Calculated properties

HSE06 run on GaAs (gallium arsenide), Be-vacancy pair (Be(Ga)–V(As)), charge -1, spin 1/2, about Cs symmetry, nucleus: Ga with 4 As at 2.45 to 2.46 Å, 4.13 Å from the atom with the most spin, mean of 2 alike (remark: this charge is never the stable one; the isotropic part lacks core polarization) finished: isotropic hf interaction constant a of ⁶⁹Ga = 150 MHz, anisotropic part (A∥ − a_iso)/2 of the ⁶⁹Ga hyperfine interaction = 6.06 MHz